CsRbS in P6₃/mmc by DFT (LDA) → calculated lowest direct band-gap energy E_dir 2.556 eV
Sc₂NiAs in Amm2, -3% biaxial strain in (001), no Poisson relaxation by hybrid DFT (HSE06) (remark: without LO-TO splitting) → highest phonon wavenumber at q = 0 (without LO–TO splitting) 298 cm^-1
BaCaSnBi in Pmmm by DFT-PBEsol → DOS within ~0.2 eV of EF 0.492 states/eV per atom, average band velocity magnitude at EF 7.620 10⁵ m/s
ZrV₂CN₂ in Imm2, cell parameters taken from ZrNb₂CN₂ by DFT (r2SCAN) → average nearest-neighbor distance ⟨dNN⟩ 2.132 Å, average distance from the V site to its 6 nearest neighbors 2.235 Å